According to DFT-r2SCAN, the Ni-Cu-Zn compound Ni2CuZn5 [No. 139] has a first-neighbor distance r(Cu–Zn) of 2.57 angstrom, a first-neighbor distance r(Ni–Zn) of 2.57 angstrom and a Zn–Zn nearest-neighbor distance of 2.57 angstrom.
At the DFT-r2SCAN level, Zr4Ru5Sn [P4/mmm] shows a R(450 nm) of 50 %, a R(550 nm) of 49 %, a R(633 nm) of 50 % and a R(650 nm) of 51 %.
At the DFT-r2SCAN level, Ti6PtSe2 (titanium platinum selenide) [No. 189] shows a theoretical band gap of 0.0 eV.
According to r²SCAN+U, CsAgFeF6 (cesium silver iron fluoride) [No. 62] has an effective mass of electrons of 27.00 mₑ.
According to r²SCAN+rVV10, C2H8AgAsF6N2 [No. 62] has a first-neighbor distance r(N–H) of 1.02 angstrom, a first-neighbor distance r(C–H) of 1.09 angstrom, a first-neighbor distance r(As–F) of 1.74 angstrom and a first-neighbor distance r(Ag–N) of 2.14 angstrom.
At the DFT-r2SCAN level, NaAuO (sodium gold oxide) [No. 139] shows a magnitude of the O quadrupole coupling constant of 6.90 MHz and a highest nuclear quadrupole resonance frequency of oxygen of 2.04 MHz.
At the DFT-r2SCAN level, K2HgCdF6 (potassium mercury cadmium fluoride) [No. 14] shows a hole effective mass perpendicular to the ab plane of 1.1 mₑ, an effective hole mass parallel to b of 1.4 mₑ and an effective mass of holes in the a direction of 1.5 mₑ.
According to DFT-r2SCAN, the Y-Zn-Al compound Y3Zn2Al [No. 164] has a lightness in the CIE L*a*b* color space of 78, a CIELAB a* (+ red, − green) of -1, a b* coordinate in CIELAB colour space of 1 and a C*ab of 1.
According to r²SCAN+SOC, C12H8Br2S [Pc] has a hole-band spin splitting of 0.00 meV and a spin-orbit-induced spin splitting in the conduction band of 2 meV.
According to DFT-r2SCAN, Sr2CuPtO6 (strontium copper platinum oxide) [No. 87] has a V/N of 12 Å³/atom.
At the DFT-r2SCAN level, the Pd-Zr-In compound Pd2ZrIn [No. 194] shows a first-neighbor distance r(Pd–In) of 2.70 angstrom and a first-neighbor distance r(Pd–Zr) of 2.88 angstrom.
According to DFT-r2SCAN, Hf4IrAu [P4/mmm] has a V/N of 20 Å³/atom.